Computed values

a short-circuited capacitor of tetragonal P4mm PbZr$_{0.5}$Ti$_{0.5}$O$_3$(001) with Ni-terminated NiAl(001) electrodes (16 cation planes thick, ending in (Zr,Ti)O2 below and PbO above, ordered alloy, CsCl-type NiAl strained to fit the film, abrupt single-domain model, polarized toward the top interface, planes counted from the interface that the polarization points away from) was studied in r2SCAN+rVV10 (remark: not checked against measurements), where its layer-resolved density of states at E$_F$ for cation layer 1 equals 0.028 per eV per cation, its layer-resolved density of states at E$_F$ for cation layer 2 equals 0.0040 per eV per cation, its layer-resolved density of states at E$_F$ for cation layer 3 equals 0.0011 per eV per cation, its layer-resolved density of states at E$_F$ for cation layer 4 equals 0.00019 per eV per cation, its layer-resolved density of states at E$_F$ for cation layer 5 equals 4e-05 per eV per cation and its layer-resolved density of states at E$_F$ for cation layer 6 equals 1.3e-05 per eV per cation.